Calculated properties

DFT (r2SCAN) predicts that Cu2ZnSiS4 (No. 7) has a powder d of 10.1 pm/V, a largest d with pump and harmonic polarised alike of 16.7 pm/V and a Miller ratio of 0.053 pm/V.